DFT results

Compound	Symmetry	System	Functional	Remark	Volume [Å³ per atom]
Co₆MoTa	P6̄m2	at 2.5 GPa	EAM (force field)	-	12.0
NbFeCaBaO₆	F4̄3m	-	CHGNet 0.3.0 (machine-learned potential)	not the ground state	13.2
AlAg₂Co	P3m1	-0.75% uniaxial strain along [11-20]	DFT-PBEsol	-	14.5
TiZrHf₂S₈	P4̄2m	at 10 GPa	DFT-PBE	-	18.4